gaseous phosphorus trichloride (PCl3), Cl atom (bonded to P; one of 3 alike), isolated molecule by r2SCAN+rVV10 → Cl-P bond distance 2.06 Å
P63mc 4H-SiC with 0.781% substitution of C by N (3.8×10²⁰ cm⁻³), ordered array of neutral impurities on hexagonal (h) sites, 4 nearest-neighbor Si, pure host's r2SCAN lattice, local symmetry 3m, spin-orbit coupling neglected by TASK on r2SCAN geometries (remark: the same calculation in HSE06 missed its lab check; another form is close in energy, and other methods may prefer it) → theoretical doped-minus-undoped band gap difference using the host-like band edges -0.013 eV
gas-phase dissociation Al(iBu)3 → Al(iBu)2 + iBu by ωB97M-V//ωB97X-D3(BJ) (remark: not checked against measurements) → bond dissociation energy (BDE) at 0 K 3.53 eV
hydroxylated m-ZrO$_{2}$($\bar{1}$11) slab with 4.5 bridge-bonded OH per nm² of surface, surface Zr atom (bonded to 6 O, and to S of the adsorbate; 1.2 Å below the adsorbate-free surface's top heavy atom) beside reacted HexSH (split into C6H13S (on Zr) and H (on O)), at a coverage of 0.75/nm² by HSE06 ΔSCF on r2SCAN+rVV10 geometries (remark: its lab check passed, but had no case like this; its calibration, in a metal, may not carry over; other products may be lower; less sure for a transition metal in a compound) → Zr 3d5/2 BE (vs. E$_{vac}$ of the adsorbate-free surface, one-point calibration to experiment) 186.06 eV
NH* → H* + N* on NH-precovered Ir(111) (7.8 NH/nm²), surface cell area 1.03 nm² by optB88-vdW//rev-vdW-DF2 (remark: the same calculation in rev-vdW-DF2 missed its lab check on clean surfaces' barriers) → activation energy from the adsorbed reactant 1.01 eV, reverse barrier height, E$_{b}$,rev, from products at infinite separation on the surface 1.15 eV, ΔΔE_TS (covered − clean, each vs. gas phase) 1.09 eV
titanium diboride (P6/mmm), O diffusing interstitially, (001) in-plane, fastest direction overall, O$_{2}$ gas at 1 bar, extrapolated from infinite dilution assuming no compound forms by PBEsol + harmonic transition-state theory on rescaled r2SCAN geometries and vibrations (remark: not checked against measurements) → log10 permeability in atoms/(m·s) at 100 °C -25.4, log10 permeability in atoms/(m·s) at 400 °C -6.4, log10 permeability in atoms/(m·s) at 800 °C 2.5
alpha-Al2O3 (R-3c), Mg on Al's site, in its lowest form at each charge by HSEsol (remark: not checked against measurements) → relaxation volume (charge state +1, electron reservoir at the VBM) 6.7 Å3, relaxation volume ΔV$_{rel}$ of the +1 charge state, Fermi energy at the conduction band edge 14.7 Å3
adlayer of SiH$_{3}$ on Si-terminated PtSi(011) (axes b < a < c), surface cell area 1.58 nm² by optB88-vdW//rev-vdW-DF2 (remark: not checked against measurements) → average formation energy per adsorbate at a coverage of 7.6 nm⁻², relative to gas-phase SiH$_{4}$ and H$_{2}$ -0.50 eV, average formation energy per adsorbate at a coverage of 8.9 nm⁻², relative to gas-phase SiH$_{4}$ and H$_{2}$ -0.23 eV, average formation energy per adsorbate at a coverage of 10.1 nm⁻², relative to gas-phase SiH$_{4}$ and H$_{2}$ 0.01 eV
fluorinated (001) surface of monoclinic HfO$_{2}$ with a bridging F coverage of 7.6 nm⁻², Cl atom (bonded to Mo, and to Hf of the surface) of intact adsorbed MoO2Cl2, at a coverage of 0.95/nm² by HSE06 ΔSCF on r2SCAN+rVV10 geometries (remark: its lab check passed, but had no case like this; one of several forms of this termination; the surface is metastable, as it has a lower form; partly dissociated, with a bond stretched by over 18%) → Cl 2p3/2 BE (vs. E$_{vac}$ of the adsorbate-free surface, one-point calibration to experiment) 204.51 eV
amorphous SiO$_{2}$ surface with an OH density of 4.1 nm⁻², reaction [C2H3O2]* + Zr(NMe2)4 → NMe2* + [C2H3O2]Zr(NMe2)3 (Zr(NMe2)4 = tetrakis(dimethylamido)zirconium) at a full inhibitor layer of acetic acid (bound by AcOH + OH* → C2H3O2* + H2O; 3.4 per nm²), less one molecule per cell,, cell footprint 1.45 nm², gas pressure set to 10 Pa by transition-state theory on optB88-vdW//r2SCAN+rVV10 (remark: not checked against measurements; an unconfirmed saddle; one patch of a glass that a learned potential made; the slab has a lower form; with estimated vibrations) → log10[k(250 °C)/s⁻¹] for the adsorbed precursor state reacting 10.3
zinc telluride (F$\bar{4}$3m), 90° partial dislocation of Shockley type, 1/6⟨112⟩(111) slip system, line along ⟨110⟩, most stable core structure found, dipole array with a core–core distance of 20 Å by dielectric-dependent r2SCAN hybrid on r2SCAN geometries (remark: the same calculation in HSE06 missed its lab check; the cell has little or no gap, so it may not be converged; an electronic state is unsure; bands overlap or are partly filled) → highest occupied electronic state of the two cores, referenced to the bulk valence band edge (bulk E$_{g}$ = 2.5 eV) 0.89 eV, lowest unoccupied level relative to the bulk VBM (over both cores, bulk band gap 2.5 eV) 0.89 eV
gas-phase reaction CH3CH2NHCH3 → CH3NH2 + C2H4 by RPBE//PBE0-D3(BJ) (remark: the same calculation in ωB97M-V missed its lab check on main-group barriers) → transition-state enthalpy relative to reactants at 298 K, one step 253.6 kJ mol⁻¹
shorted metal-ferroelectric-metal structure of Pca2_1 Hf$_{0.5}$Zr$_{0.5}$O$_{2}$(111) with Ru(0001) as top and bottom electrodes, 6 cation planes thick, ordered alloy, hcp Ru strained to fit the film, abrupt single-domain model, polarization counted from cubic fluorite, with 1/4 O removed for each outermost cation at its top interface, polarized toward the top interface by r2SCAN+rVV10 (remark: not checked against measurements) → zero-field out-of-plane polarisation of the structure at the film centre, referenced to the cubic fluorite phase 33.2 μC cm⁻², electric displacement field at the center of the film 33.4 μC cm⁻², out-of-plane strain at the film centre with respect to bulk constrained to the same in-plane lattice 0.0 %, mean bulk cation–anion polar displacement along the out-of-plane direction 0.17 Å
gas-phase reaction ZnMe(OtBu) → Zn(OtBu) + Me by a collision-limit estimate on PBE0-D3(BJ) (remark: not checked against measurements) → upper limit of log10 k∞ (k∞ in s⁻¹) at 200 °C -16.0, upper limit of log10 k∞ (k∞ in s⁻¹) at 300 °C -10.1, upper limit of log10 k∞ (k∞ in s⁻¹) at 400 °C -6.0
β-Si$_{3}$N$_{4}$(0001) slab covered with 6.0 F/nm² and 6.0 NH/nm², etch step (*N)2SiF2 + HF(g) → (*N)SiF3 + *NH (HF breaking the Si-N back bond; once the site has reacted with 1 HF; the site also has a dative bond to *NH2), 1.50 nm² surface cell by r2SCAN+rVV10 (remark: a lower adsorbed state, with the proton already passed, may exist) → ΔZPE‡ (relative to the adsorbed state) -0.07 eV, ZPE(adsorbed reactant state) − ZPE(separated reactants) 0.08 eV
single Cl-for-O substitution in an amorphous oxide with cation composition In:Ga:Zn = 1:4:1, on a threefold-coordinated O site with Ga neighbors at 1.83, 1.92 and 2.15 Å in the pristine host by r2SCAN meta-GGA (remark: a learned potential made the glass; not checked against measurements; one site in one model) → reaction energy ΔE for V_O (charge 0) + ½Cl$_{2}$ → filled site (charge +1) with E$_{F}$ at the conduction band minimum (negative if favourable) -2.17 eV, reaction energy ΔE for V_O (charge +2) + ½Cl$_{2}$ → filled site (charge +1) with E$_{F}$ at the conduction band minimum (negative if favourable) -2.07 eV
CaHgSn (P6$_{3}$mc), crystal structure from r2SCAN by HSE06 hybrid DFT → Sharvin conductance per unit area through the (0001) plane 0.0464 ×10¹⁵ S/m², Sharvin conductance per unit area through the (10$\bar{1}$0) plane 0.0804 ×10¹⁵ S/m², Sharvin conductance per unit area through the (11$\bar{2}$0) plane 0.0814 ×10¹⁵ S/m², Sharvin conductance per unit area through the (10$\bar{1}$1) plane 0.0748 ×10¹⁵ S/m²
V_O in amorphous In-Ga-Zn-O (In:Ga:Zn = 2:3:1 at. ratio), number of atoms: 174, sample index: 7 by HISS + transition-state theory with r2SCAN prefactors (remark: a learned potential made the glass; not checked against measurements; a lower path may be missing) → E$_{a}$ of defect diffusion in charge state +2, 100–400 °C 1.64 eV, log₁₀(D₀ / cm² s⁻¹) for charge state +2, 100–400 °C -1.5
Ti2CN (I41/amd), interstitial Al, an ordered alloy by optB86b-vdW on r2SCAN geometries (remark: not checked against measurements) → E$_{sol}$(Al) vs. bulk Al 7.30 eV
ordered Hf$_{0.5}$Zr$_{0.5}$O$_{2}$ (Pc), substitutional C impurity at the O site ($\mathrm{C_{O}}$), polar orthorhombic phase, Hf and Zr in alternate (001) planes, charge -1, spin 1/2, on the O site with 2 Hf and 2 Zr at a mean 2.19 Å, about C1 symmetry, nucleus: O with 2 Hf at 2.08 to 2.11 Å and 1 Zr at 2.14 Å, 4.27 Å from the atom with the most spin by HSE06 hybrid DFT (remark: this charge is never the stable one) → PAW-sphere p spin population of the atom 0.013 electrons
amorphous In-Ga-Zn oxide (In:Ga:Zn = 5:1:3), O atom (bonded to 2 In and 1 Zn at 1.90 to 2.11 Å), defect-free, quenched sample 1 by r2SCAN meta-GGA (remark: such values missed their lab check; a learned potential made the glass) → ¹⁷O quadrupole coupling C_Q (eQV_zz/h) 3.99 MHz, η (EFG) 0.48
otherwise clean Si(001)-2×1, reaction GaCH3* → Ga* + CH3* (decomposition of an adsorbed fragment; the group's CH3 moves to a surface Si atom that is two bonds from its site) bridging the two atoms of one dimer (Si and Si), 2.36 nm² cell by r2SCAN+rVV10 (remark: this method missed its lab check on barriers; the surface rearranged as it relaxed) → E$_{act}$, measured from the start of the reaction coordinate 0.94 eV, backward reaction barrier 1.98 eV
a-InGaZnO$_{4}$ obtained at a quenching rate of 3 K ps⁻¹, In atom (neighbours O at 2.13, 2.15, 2.17, 2.25 and 2.38 Å; H at 1.92 Å; nearest metal Ga at 3.14 Å; 1.92 Å from the defect) at an O vacancy holding two H (charge +2; as one H on metal and a hydroxyl; the missing O was bonded to 3 In and 1 Zn; nearest metals In at 2.1 Å, In at 2.1 Å, In at 2.6 Å, Zn at 2.7 Å and Ga at 3.2 Å) by r2SCAN meta-GGA (remark: such values missed their lab check, which had only other elements; a learned potential made the glass) → QCC C_Q for In-115 183 MHz, η (EFG) 0.69
pristine Cu(111), F atom (bonded to 3 Cu of the surface) of reacted ClF (split into F (on Cu) and Cl (on Cu)), at a coverage of 1.14/nm² by r2SCAN+rVV10 (remark: other products may be lower) → shortest F–Cu bond length to the surface 2.04 Å, d$_{max}$(F–Cu) to the surface 2.09 Å, height above the topmost non-hydrogen atom of the adsorbate-free surface 1.4 Å
bare Ru(0001) surface, bis(ethylcyclopentadienyl)ruthenium adsorbed on a full inhibitor layer of 1,2,4-triazole (bound by triazole → C2H3N3*; 3.8 per nm²), less one molecule per cell,, 1.57 nm² supercell by transition-state theory on optB88-vdW//r2SCAN+rVV10 (remark: not checked against measurements; with estimated vibrations) → molecular desorption activation energy from the local Arrhenius slope at 250 °C 1.09 eV, log10 of the molecular desorption rate constant in s⁻¹ at 150 °C 5.2, log10 of the molecular desorption rate constant in s⁻¹ at 250 °C 7.7, log10 of the molecular desorption rate constant in s⁻¹ at 350 °C 9.4
isolated neutral Sb–Re atom pair, lowest electronic state found, positive when Re carries the partial positive charge by scalar-relativistic r2SCAN → μ at 0.4 Å separation 1.75 D, μ at 0.45 Å separation 2.04 D, μ at 0.5 Å separation 4.55 D, μ at 0.6 Å separation -0.67 D, μ at 0.7 Å separation -1.63 D, μ at 0.8 Å separation -1.61 D
scandium trialuminide (Pm$\bar{3}$m), 1/6[11$\bar{2}$](111) slip, cut at d = 2.43 Å, normal strain ε$_{⊥}$ = +3% (tension positive), with the work term of the constant normal stress included by RPBE on r2SCAN geometries (remark: not checked against measurements) → unstable stacking-fault energy, relaxed only along the normal 374 mJ/m², generalised stacking fault energy at complete slip, with relaxation restricted to the normal direction 322 mJ/m²
TiN in the amorphous state, NM calculation, pair cutoffs r$_{i}$ + r$_{j}$ + 0.45 Å from covalent radii by r2SCAN meta-GGA (remark: a learned potential made the glass) → mean N-Ti distance 2.11 Å, mean Ti-Ti distance 3.05 Å
bare Mo(110) surface, reaction MoO2(acac)2 → C10H13MoO6* + H* (by C-H scission; MoO2(acac)2 = bis(acetylacetonato)dioxomolybdenum) at a full inhibitor layer of aniline (bound by aniline → C6H6N* + ½ H2; 2.6 per nm²), cell footprint 1.54 nm², gas pressure set to 10 Pa by transition-state theory on optB88-vdW//r2SCAN+rVV10 (remark: not checked against measurements; with estimated vibrations) → log10[k(250 °C)/s⁻¹] for the adsorbed precursor state reacting -3.8
amorphous oxide with a metal composition of In:Ga:Zn = 2:1:1, O atom (bonded to 3 In and 1 Zn; 2.90 Å from the defect) at interstitial H (charge -1; as H on metal; nearest metals Zn at 1.6 Å, In at 1.8 Å, In at 3.2 Å, In at 3.4 Å and Ga at 3.5 Å) by HSE06 on r2SCAN geometries (remark: such values missed their lab check; a learned potential made the glass; usually not the lowest form at this charge; includes a lasting rearrangement of the glass) → ¹⁷O quadrupole coupling C_Q (eQV_zz/h) -2.17 MHz
wurtzite AlN with B on 8.33% of the cation sites, (0001) film at +3% biaxial strain, one quasi-random Al44B4N48 cell, uniform polarization reversal through the layered hexagonal structure by r2SCAN+rVV10 → volume per cation site at the transition state 18.82 Å3, ratio of lattice constants c/a at the transition state 1.387, theoretical VBM–CBM gap (at the transition state) 3.83 eV
isolated neutral F–La atom pair, lowest state found, E$_{int}$/V$_{nn}$, with V$_{nn}$ the nuclear repulsion energy by scalar-relativistic r2SCAN (remark: not checked against measurements) → Coulomb screening function at an internuclear distance of 0.6 Å 0.0444, Coulomb screening function at an internuclear distance of 0.7 Å 0.0316